First-principles data

BN [F-43m], C on B's site next to interstitial H, charge -1, spin 1/2, about Cs symmetry, nucleus: N with 1 C at 1.44 Å and 3 B at 1.53 to 1.61 Å, 1.44 Å from the atom with the most spin, mean of 2 alike; hybrid DFT (HSE06) (remark: this charge is never the stable one); isotropic hyperfine parameter A_iso of ¹⁴N: 9.13 MHz; nitrogen-14 anisotropic hyperfine parameter (A∥ − a)/2: 1.78 MHz; ¹⁴N nuclear quadrupole coupling constant: 1.84 MHz; electric field gradient asymmetry parameter: 0.35; ∫(ρ↑ − ρ↓) dV over the atom's Voronoi cell: 0.029 electrons; integrated s spin density inside the atomic PAW sphere: 0.003 electrons
aqueous-phase hydrolysis of the Si-O linkage by H3O⁺ in the Si(OSiH3)(OH)2-OH cluster representing SiO2, 3 additional explicit H₂O, etchant at 1 mol L⁻¹, associative reaction path; LC-ωPBE-D3(BJ)/SMD//B3LYP-D4 (remark: this method missed its lab check; the change with temperature is unreliable; probably too high, as the hydronium must stay beside the bond); common logarithm of the transition-state theory (TST) rate per bond per second in 1 molar etchant at 80 °C: 0.5; common logarithm of the transition-state theory (TST) rate per bond per second in 1 molar etchant at 160 °C: 0.9